Simulation summary

the reaction Ni(tmeda)Cl2* → Ni(tmeda)Cl* + Cl* on Al/Ni-terminated NiAl(110) (tmeda: tetramethylethylenediamine) was studied in RPBE//rev-vdW-DF2 (remark: may be bound too weakly, as this method favours another spin; further bonds break past the saddle), where its activation energy (Ea) relative to the adsorbed reactant state equals 0.37 eV and its transition-state energy relative to the gas-phase reactant equals 0.29 eV.
Within r2SCAN, a Ga atom (bonded to 4 O; 3.25 Å from the defect) at an O vacancy holding one H (charge -1; as H on metal; the missing O was bonded to 1 Ga and 2 Zn; nearest metals Zn at 1.6 Å, Ga at 1.6 Å, Zn at 2.2 Å, Zn at 2.6 Å and In at 3.3 Å) in a-In–Ga–Zn–O with cation ratio In:Ga:Zn = 2:1:1 (remark: not checked against measurements; a learned potential made the glass; the structure isn't a minimum in HSE06; it may ionize in a larger cell; metals trap two of the electrons, and in HSE06 such forms are almost never as stable as charge +1; without the cell's charged background, about 0.2 eV higher per unit of positive charge; with the core hole its sign may differ) is found to have an initial-state gallium 1s core-electron binding energy minus its mean value in the film without defects of -0.18 eV and an initial-state Ga 1s core-level binding energy shift relative to the same atom in the defect-free structure of 0.06 eV.
Within r2SCAN + a Boltzmann size-effect model, tetragonal calcium nickel germanide CaNi2Ge2 (space group No. 139) ((111) single crystal, transport along [1-10], fully diffuse surface scattering (p = 0)) (remark: not checked against measurements; its bulk resistivity comes from a calculation that missed its lab check) is found to have an electrical resistivity at T = 295 K for a square cross-section interconnect line with 5 nm width of 35.0 micro-ohm cm, an electrical resistivity at T = 295 K for a square cross-section interconnect line with 10 nm width of 27.3 micro-ohm cm and an electrical resistivity at T = 295 K for a square cross-section interconnect line with 20 nm width of 23.3 micro-ohm cm.
the dissociation of adsorbed CH3C(CH)OH into adsorbed CH2C(CH)OH and H on Ru(10-11) was studied in optB88-vdW//rev-vdW-DF2 (remark: the same calculation in rev-vdW-DF2 missed its lab check), where its activation energy (Ea) relative to the adsorbed reactant state equals 0.64 eV.